Computed values

silyl-transfer reaction ReCl₅ + SiHCl₃ → Re(SiCl₃)Cl₄ + HCl in the gas phase; ωB97X-D3(BJ); r(Re–Cl) of the reacting bond in the first reactant 2.29 Å; Mayer bond order of the reacting Re-Cl bond in the first reactant 1.04; Hirshfeld partial charge on the Re atom of the first reactant 0.46 e; r(H-Si) for the reacting bond of reactant 2 1.47 Å; Mayer bond order of the reacting H-Si bond in the second reactant 0.94
ReCl₅ + BH₃ → ReHCl₄ + BH₂Cl TS (ligand exchange, gas phase), S = 1 pathway, step 2 of 2; ωB97X-V; scissile Re–Cl bond distance 3.09 Å; Mayer bond order (MBO) of the Re–Cl bond cleaved during the reaction 0.21; scissile B–H bond distance 2.09 Å; Mayer bond order (MBO) of the B–H bond cleaved during the reaction 0.06; d(Re–H) for the bond formed by the reaction 1.65 Å; Mayer bond order for the rhenium–hydrogen bond established in the course of the reaction 0.87